Crystal	System	Theory	Remark	Result
O-vacancy defect near the interface of an amorphous HfO2 film on amorphous Al2O3	0.5 Å from interface 2 in a-HfO2, coordinated by 1 Al and 3 Hf	HISS	one site in one model; not converged with the cell's size; a lower structure may be missing; the same calculation in HSE06 missed its lab check	disproportionation energy U_eff for 2 D^q → D^(q+1) + D^(q−1), q = +1 -0.93 eV
reaction Al(Me-amd)(C2H5)* → Al(Me-amd)* + C2H5* on Al-terminated θ-CuAl2(001)	Me-amd: N,N'-dimethylacetamidinate	rev-vdW-DF2	this method missed its lab check	activation energy from the adsorbed reactant 0.73 eV
unsupported 8-cation-layer ZrO2 (-101) slab cleaved from the monoclinic P21/c phase	after replacement of 3 O with 3 NH per 35 Å² on each of the two surfaces	r2SCAN+rVV10	not checked against measurements	abs. IP polar displacement, cations vs. anions, film center 0.054 Å; magnitude of the cation off-centring relative to the anions, perpendicular to the surface, at the centre of the film 0.000 Å
aqueous conversion of [Hf(OH)5(H2O)]⁻ (octahedral, singlet) to [Hf(OH)5(H2O)2]⁻ (pentagonal bipyramidal, singlet)	equation balanced using liquid H2O	PBE0-D3(BJ)/SMD//B3LYP-D4 with no outer waters	not checked against measurements	standard free energy change ΔG° at 25 °C 36.3 kJ mol⁻¹
surface reaction NH3_ads → NH2_ads + H_ads on Al3Sc(111), Al/Sc termination	-	optB88-vdW//rev-vdW-DF2	not checked against measurements	ΔEr (each adsorbed species calculated separately) -0.49 eV
CHC* on O-precovered Ru(0001), 9.8 O nm⁻²	supercell area of 1.02 nm²	RPBE//rev-vdW-DF2	the same calculation in rev-vdW-DF2 missed its lab check on clean surfaces	ΔEf [CH4(g)/H2(g) reference] 3.98 eV; change in adsorption energy relative to the clean surface (positive = weaker binding) 1.41 eV
low-density a-InGaZnO4 (ρ = 5.53 g/cm³)	Ga atom (bonded to 4 O; 3.00 Å from the defect) at interstitial H (charge -1; as a hydroxyl; nearest metals Zn at 2.5 Å, Ga at 2.6 Å, In at 2.7 Å, Zn at 2.8 Å and Ga at 3.0 Å)	LAK on r2SCAN geometries	such values missed their lab check; a learned potential made the glass; the structure isn't a minimum in HSE06; metals trap two of the electrons, and in HSE06 such forms are almost never as stable as charge +1; includes a lasting rearrangement of the glass	⁷¹Ga C_Q 16.4 MHz
amorphous HfO2 surface with an OH density of 6.7 nm⁻²	reaction O-H* + HfI4 → O-HfI3* + HI at a full inhibitor layer of (dimethylamino)trimethylsilane (bound by SiMe3(NMe2) + H* → SiC3H9* + C2H7N; 2.5 per nm²), less one molecule per cell,, surface cell area 1.19 nm²	r2SCAN+rVV10	one patch of a glass that a learned potential made	Bader charge on the reacting O atom in the transition state -1.27 e; Bader charge on the reacting H atom in the transition state 0.25 e; Bader charge on the reacting Hf atom in the transition state 2.36 e; Bader charge on the reacting I atom in the transition state -0.29 e
solid Ni(C6H9O2)2 (C6H9O2 has SMILES CC(=O)C(C)=C(C)[O-])	crystal of discrete molecules packed in P-1, 1 f.u. in the primitive cell	rev-vdW-DF2	this method missed its lab check on differences between like compounds; a free molecule has an imaginary mode	ΔZPE of sublimation -5.3 kJ mol⁻¹
Ir(CH3C(O)CC(CH3)O)(CO)2 adsorbed on Ir(111) precovered with 5.0 O per nm²	supercell area of 1.61 nm²	optB88-vdW//rev-vdW-DF2	the same calculation in rev-vdW-DF2 missed its lab check on clean surfaces	energy of formation from Ir(s), CH4(g), H2O(g) and H2(g) 7.12 eV; change in adsorption energy relative to the clean surface (positive = weaker binding) 0.37 eV
surface reaction CH3CH(CH)NC(CH3)NCH(CH3)CH3(ads) + O(ads) → CH3CH(CH)NC(CH3)NCH(CH2)CH3(ads) + OH(ads) on Co(0001)	-	rev-vdW-DF2	-	C-H separation at the saddle point for the dissociating bond 1.42 Å; length of the forming H-O bond in the transition state 1.24 Å; magnitude of the imaginary vibrational wavenumber at the saddle point, slab kept rigid 1354 cm⁻¹; net Bader charge of the adsorbate at the transition state -1.76 e; change in forward activation energy on including zero-point energy -0.16 eV
wet-etch step in which H2SO4 in water breaks the Ga-O bond of the Ga2O3 cluster model Ga(OH)2(H2O)-OGa(OH)2(H2O)	1 M pre-complexed etchant, +3 explicit H2O, new metal-ligand bond forms first	PBE0-D3(BJ)/SMD//B3LYP-D4	this method missed its lab check; includes the metal's uptake of water; the metal may hold too few waters; forms with a further bridge, which can be much lower, were left out	relative Gibbs energy of the pre-reactive complex (25 °C, separated reactants as zero) -40.5 kJ mol⁻¹; G_rel of the 1st TS (forming Ga–O bond, 25 °C, zero at separated reactants) -14.7 kJ mol⁻¹; Gibbs free energy change from the separated reactants to the bond-intact intermediate bearing a new non-water ligand on the metal center at 25 °C -59.2 kJ mol⁻¹; ΔG of TS2 vs. separated reactants (Ga–O cleavage, 25 °C) -3.0 kJ mol⁻¹; ΔGPC relative to isolated reactants (T = 25 °C) -38.6 kJ mol⁻¹